Computed values

1. rhombohedral Sc2MgSiO6 in R3, #146: r2SCAN+D3(BJ)-ATM (remark: doubtful) hole effective mass m_h* harmonically averaged over directions 2.062 m_e
2. orthorhombic Al3PAs2 in Imm2, #44: mBJ hole effective mass m_h* harmonically averaged over directions 0.386 m_e
3. CdZn2Se2S in Cc: DFT (LDA) hole effective mass m_h* harmonically averaged over directions 0.223 m_e
4. cubic Cs2RbAs in Fm-3m, #225: TASK hole effective mass m_h* harmonically averaged over directions 1.136 m_e
5. triclinic V2Zn3O8 in P-1, #2: DFT (r2SCAN) hole effective mass m_h* harmonically averaged over directions 2.155 m_e
6. monoclinic ordered CsNaMg0.5Zn0.5O2 in C2, #5: DFT (LDA) (remark: doubtful) hole effective mass m_h* harmonically averaged over directions 1.907 m_e
7. monoclinic ZnMnP2O7 in C2, #5: HISS hole effective mass m_h* harmonically averaged over directions 1.426 m_e, largest atomic spin magnetic moment 4.449 μ_B
8. monoclinic BiCd2Ba4As3 in Cm, #8: DFT (r2SCAN) hole effective mass m_h* harmonically averaged over directions 0.266 m_e, ω_max(Γ) of the simulation cell 154.7 cm^-1, mixing enthalpy with respect to Cmc21 Ba2CdBi2 and Cmc21 Ba2CdAs2 8.921 meV per atom
9. triclinic BiSb3S4Br4 in P1, #1: r2SCAN+D3(BJ) (remark: doubtful) hole effective mass m_h* harmonically averaged over directions 1.062 m_e
10. tetragonal K2Cs2OIBr in I4mm, #107: DFT (r2SCAN) (remark: doubtful) hole effective mass m_h* harmonically averaged over directions 2.312 m_e
11. trigonal MnCaCs2Br6 in P-3m1, #164: DFT (PBEsol) (remark: doubtful) hole effective mass m_h* harmonically averaged over directions 1.974 m_e
12. CsSrGaCl6 in P312: PBEsol+D3(BJ) (remark: doubtful) hole effective mass m_h* harmonically averaged over directions 8.160 m_e